With RPBE//rev-vdW-DF2, we obtain for SiH3CH3* dissociation into SiH2CH3* and H* on the Si-terminated (112) surface of tetragonal MoSi2 with 14.5 preadsorbed F atoms per nm² (surface cell area 1.24 nm²) (remark: not checked against measurements; the surface itself rearranges; the layer has a lower arrangement that the search missed; may include a further rebuilding of the surface) an energy change of the surface reaction, each species adsorbed on its own of 0.71 eV.
With r2SCAN-D4//ωB97X-D3(BJ), we obtain for the gas-phase dissociation GaF2 → GaF + F (remark: not checked against measurements) a bond cleavage energy at 0 K of 3.09 eV.
Calculations on a free-standing 1.79 nm thick (100) film of NiSi2 [Fm-3m] (13 atomic layers, both faces Si-terminated) with PBEsol on rescaled r2SCAN geometries yield a density of states at the Fermi level of 0.362 states/(eV atom).
With DFT (PBEsol), we obtain for W self-diffusion along the Σ3 (110) twist grain boundary in bcc W (remark: the same calculation in r2SCAN missed its lab check) a V_W migration barrier along [1-12] of 1.45 eV, a V_W migration barrier along [1-1-1] of 1.26 eV, a migration energy of the W self-interstitial atom (SIA) in the [1-12] direction of 0.20 eV and a migration energy of the W self-interstitial atom (SIA) in the [1-1-1] direction of 0.20 eV.